BST50 [P4/mmm], (201) surface; r2SCAN meta-GGA; surface energy: 1.19 J m⁻²
CeFeInCl6 [P42nm]; a test of r²SCAN+U's magnetic order (no splitting calculated) (remark: not an altermagnet, but too close in energy to one to be ranked); mean altermagnetic spin-splitting energy calculated with the HSE06 hybrid functional: 0.000 eV
Cu2RuO5 [P1]; HSE06 hybrid DFT; mean atomic volume: 10.5 Å^3/atom
TiCu3Au2 [P-62m]; r2SCAN meta-GGA; mean atomic volume: 14.4 Å^3/atom
V2Sc5MgLiN8 [P2/m], (001) surface; r2SCAN meta-GGA; work function φ: 2.96 eV
SrSc2TiS6 [P-3m1]; r2SCAN meta-GGA; ΔHf: -1.90 eV/atom
PtNi5O8 [Immm]; r²SCAN+U; mean atomic volume: 10.4 Å^3/atom
RuIn2O5 [P-3c1]; r2SCAN meta-GGA; electronic DOS g(EF): 0.079 per eV per atom